- Y2Ni2Ga (Immm): DFT-PBEsol average volume per atom 17.8 A^3/atom
- Hf4GaSi (I422): DFT-r2SCAN average volume per atom 19.1 A^3/atom